Calculated properties

According to DFT (r2SCAN), Fe7Pt6 (No. 166) has an E_form of -0.2 eV atom⁻¹.
According to DFT (r2SCAN), HgWN2 (P63/mmc) (remark: without scattering by electrons; metallic, and in good metals electrons carry most of the heat; the lattice part leaves out scattering by electrons, so may be too high) has a κ_L along a at 300 K (BTE, r2SCAN) of 75.66 W m⁻¹ K⁻¹, a κ_L along b at 300 K (r2SCAN, phonon BTE) of 75.66 W m⁻¹ K⁻¹, a r2SCAN BTE lattice thermal conductivity along c at 300 K of 35.42 W m⁻¹ K⁻¹, an isotope-pure κ_ph at T = 300 K, averaged over directions (BTE, r2SCAN) of 67.90 W m⁻¹ K⁻¹ and a r2SCAN Boltzmann-transport lattice thermal conductivity κ_l along the best-conducting direction at 300 K of 75.66 W m⁻¹ K⁻¹.
According to DFT (r2SCAN), Sr4FeO6 (No. 167) has an E_form of -2.6 eV atom⁻¹.
At the HSE06, with r2SCAN's spin-orbit correction level, AgAlS2 (No. 156) (wavelength: 193, thickness: 2000, diameter: 50, bias: 3, gap: HSE06, bands: hse06) shows a calculated photodiode band gap of 2.84 eV.
According to DD-RSH-CAM with spin-orbit coupling, CuGa2AsS2 (No. 119) has a calculated DD-RSH-CAM minimum direct gap minus fundamental gap of 0.00 eV.
At the DFT (r2SCAN) level, Rh2Se3 (Pbcn) shows a magnetization M of 0.0 μB per atom.
At the DFT (r2SCAN) level, MnCo2Ga4 (No. 166) shows a largest site-resolved magnetic moment of 3.29 μB, a magnetic polarization J of 0.00 T, an absolute spin polarisation at the Fermi level of 0.00 % and a FM stabilisation energy against the most favourable competing order of -22 meV per magnetic atom.
At the r2SCAN, with independent particles level, Bi3Te4 (No. 166) (gap: HSE06, wavelength: 215, period: 100, width: 30, height: 150) shows a 215 nm refractive index (RI) of the film of 0.89 and a film extinction coefficient at 215 nm of 1.16.